Q: What does DFT (r2SCAN) give for BiAsS3 in Pnma, #62?
A: The D_calc is 5.11 g/cc, the energy relative to competing phases is 51 meV/atom and the atomization energy per atom is 3.03 eV/atom.

Q: What does DFT (r2SCAN) give for Ta4CoGe in P4/mcc?
A: The D_calc is 14.66 g/cc, the energy relative to competing phases is 32 meV/atom, the atomization energy per atom is 7.04 eV/atom and the DOS(EF) is 0.59 per eV per atom.

Task: estimate the DFT (r2SCAN) result for Ag2CdSiSeS3 in P1, #1.
Answer: D_calc 4.78 g/cc, energy relative to competing phases 14 meV/atom and atomization energy per atom 3.40 eV/atom

Q: What does r2SCAN+rVV10 give for spinel CdSc2Se4?
A: The D_calc is 4.86 g/cc, the energy relative to competing phases is -3 meV/atom and the atomization energy per atom is 4.55 eV/atom.

Task: estimate the DFT (r2SCAN) result for V6NiRh in Pm-3, #200.
Answer: D_calc 7.50 g/cc, energy relative to competing phases 8 meV/atom, atomization energy per atom 5.03 eV/atom and DOS(EF) 0.93 per eV per atom

Q: What does PBE0 give for Zn7Ta8VO28 in P1, #1?
A: The D_calc is 7.22 g/cc and the energy relative to competing phases is 20 meV/atom.

Q: What does r2SCAN+rVV10 give for YScAl in Cmcm, #63?
A: The D_calc is 3.73 g/cc, the energy relative to competing phases is 37 meV/atom, the atomization energy per atom is 4.42 eV/atom and the DOS(EF) is 0.81 per eV per atom.

Q: What does DFT (r2SCAN) give for Y4Si3 in I-43d, #220?
A: The D_calc is 4.30 g/cc, the energy relative to competing phases is 5 meV/atom, the atomization energy per atom is 5.19 eV/atom and the DOS(EF) is 0.07 per eV per atom.

Q: What does r2SCAN+rVV10 give for Sc2TaB6 in P6/mmm?
A: The D_calc is 6.51 g/cc, the energy relative to competing phases is -25 meV/atom, the atomization energy per atom is 7.01 eV/atom and the DOS(EF) is 0.17 per eV per atom.

Task: estimate the DFT (r2SCAN) result for In3AsSe6 in P-1.
Answer: D_calc 5.24 g/cc, energy relative to competing phases 38 meV/atom and atomization energy per atom 3.04 eV/atom

Task: estimate the r2SCAN+rVV10 result for TlAsO3 in R-3, #148.
Answer: D_calc 6.99 g/cc, energy relative to competing phases -28 meV/atom and atomization energy per atom 4.08 eV/atom

Q: What does DFT (r2SCAN) give for Fe6Ga2C in P4/mmm?
A: The D_calc is 7.72 g/cc, the energy relative to competing phases is 105 meV/atom, the atomization energy per atom is 4.59 eV/atom and the DOS(EF) is 0.50 per eV per atom.